rock-salt LaS (Fm-3m) was studied in revTPSS, where its density of states within about 0.4 eV of the Fermi level equals 0.527 states/eV per atom.
BrIIn2 (No. 38) was studied in rVV10, where its calculated smallest direct gap equals 1.164 eV.
Br substituting for S (site 1 of 4) in TaMo3S8 (Pmm2) (1 in 16) was studied in MACE-MPA-0 (machine-learned potential) (remark: doubtful: it includes the strain energy of another functional's geometry), where its substitution energy equals 0.55 eV.
The (100) surface plane of O4SiSn (No. 113) (11.3 Å thick) was studied in PBE+D3, where its ionization energy equals 7.50 eV.
In the lab, BiSBr (Pnma) shows an optical gap of 1.96 eV (optical absorption). Within HSE06+D3(BJ), demicheleite-(Br) (BiSBr) (Pnma) is found to have a calculated widest gap near the Fermi level of 2.607 eV and a calculated gap between filled and empty levels of 2.607 eV.
Within WC, the (0001) surface of CoTiO3 (R-3) (13.8 Å film) is found to have a work function of 4.70 eV.
A (110)-oriented film of potassium chloride (approx. thickness 8 Å, Na instead of the outermost K) was studied in HSE06, where its calculated smallest direct gap equals 4.597 eV.
Within MACE-MPA-0 (machine-learned potential), Y3TaO7 (Cmcm) is found to have a formation energy of -3.56 eV per atom.
A nanosheet of MoSeTe (No. 164) (3 ML) was studied in PBE+D3(BJ), where its cleavage energy equals 0.61 J/m².
Within PBE, carbon incorporated on the nitrogen sublattice (next to 3 Hf and 3 Nb) in HfN4Nb2Ta (No. 156) (1 out of 16) is found to have a density of states within about 0.4 eV of the Fermi level of 0.237 states/eV per atom.
Experiment gives bulk HgSe (F-43m) a band gap of 0.0 eV (zero-gap material). Within PBE, the (110) surface plane of zinc-blende mercuric selenide (No. 216) (8.9 Å thick) is found to have a calculated smallest direct gap of 0.583 eV.
Within r²SCAN+D3(BJ), a neutral sulfur-on-selenium antisite defect in HfS2Se2Zr (No. 164) (periodic cell with 24 atoms) is found to have a calculated widest gap near the Fermi level of 0.692 eV and a calculated gap between filled and empty levels of 0.692 eV.
The neutral antimony vacancy in InPt6Sb (No. 123) (periodic cell with 32 atoms) was studied in PBE, where its mean outward shift of the defect site's first shell of neighbours equals -0.073 Å and its largest shift of a host atom equals 0.095 Å.
The (010) surface plane of Ge3Si2Sn (No. 44) (12.1-Å-thick slab passivated with hydrogen) was studied in PBEsol, where its surface energy relative to the bulk and H2 molecules equals 0.273 J/m².
Cu3S3SeTa (No. 160) was studied in PBEsol, where its hole mass (harmonic mean over directions) equals 0.685 m_e, its shear modulus (Hill average) equals 27.52 GPa, its Young's modulus (Hill average) equals 68.36 GPa, its highest zone-centre vibration of the computed cell equals 411.6 cm⁻¹, its energy of mixing from Cu3TaSe4 and Cu3TaS4 in the P-43m structure equals -3.183 meV/atom and its Poisson's ratio (Hill average) equals 0.242.
Within PBE+D3(BJ), the (11-20) surface of CaSrF4 (R-3m) (7.9 Å film) is found to have a surface energy of 0.82 J/m².